Q: What does r2SCAN+U, with Gd³⁺ and U = 5 eV give for Rb5Gd2Sc3O10 [C2/m] (U: 5, valence: 3)?
A: The top of the occupied 4f states (r2SCAN+U) is -4.5 eV and the energy position of the first unoccupied 4f state from r²SCAN+U is 7.3 eV.

Task: estimate the r2SCAN+U, with Pr³⁺ and U = 5 eV result for PrRhS₃ [Pnma] (U: 5, valence: 3).
Answer: top of the occupied 4f states (r2SCAN+U) -4.3 eV and energy position of the first unoccupied 4f state from r²SCAN+U 1.7 eV

Task: estimate the r2SCAN+U, with Dy³⁺ and U = 5 eV result for Ca₂DyTaO₆ [Pc] (U: 5, valence: 3).
Answer: top of the occupied 4f states (r2SCAN+U) -1.4 eV and energy position of the first unoccupied 4f state from r²SCAN+U 4.8 eV

Q: What does r2SCAN+U, with Gd³⁺ and U = 5 eV give for orthorhombic GdAlO₃ (U: 5, valence: 3)?
A: The top of the occupied 4f states (r2SCAN+U) is -4.8 eV and the energy position of the first unoccupied 4f state from r²SCAN+U is 7.0 eV.